Computed values

crystal	case	method	remark	result
O interstitial near the amorphous HfO₂/amorphous SiO₂ interface	2.1 Å from interface 2 in the amorphous HfO₂ layer, with 1 Hf and 1 Si nearest neighbors at charge 0 versus 2 Hf and 1 Si at charge -2	r2SCAN	one site in one model; a metastable level in HSE06; the defect moves or rebonds away from this site; its depth differs with its charge; the same calculation in HSE06 missed its lab check	(0/-1) charge transition level above the a-HfO₂ VBM 1.17 eV
V_O–2H complex near the interface of a-HfO₂ on a-Al₂O₃	0.1 angstroms inside the Al₂O₃ (amorphous) from interface 1	r2SCAN	one site in one model; the passivant doesn't stay bonded at the defect; includes a wider rearrangement of the stack; the same calculation in HSE06 missed its lab check	(+4/+2) charge transition level above the a-HfO₂ VBM 2.33 eV